elpasolite Rb2KNiF6, neutral potassium monovacancy (VK), calculated in a cell of 40 atoms by DFT (r2SCAN) => density of states within about 0.4 eV of the Fermi level 0.148 states/eV per atom, spin polarisation near the Fermi level 99.90 %, net spin moment of the cell 3 μB, largest spin moment on one atom 0.749 μB
CsCl-type FeAl, substitutional tantalum on the iron site (TaFe), sublattice concentration 1/16 by MGGAC (remark: doubtful) => density of states within about 0.4 eV of the Fermi level 0.518 states/eV per atom, spin polarisation near the Fermi level -45.82 %, net spin moment of the cell 20 μB, largest spin moment on one atom 2.342 μB
AmSb (R-3m), substitutional lanthanum on the americium site (LaAm), sublattice concentration 1/14 by mBEEF => density of states within about 0.4 eV of the Fermi level 1.896 states/eV per atom, spin polarisation near the Fermi level 6.63 %, net spin moment of the cell 6.284 μB, largest spin moment on one atom 6.643 μB
SrCoGa5 (P4/mmm), substitutional germanium on the gallium site (GeGa) (12-fold site), sublattice concentration 1/20 by vdW-DF3-opt1 => density of states within about 0.4 eV of the Fermi level 0.412 states/eV per atom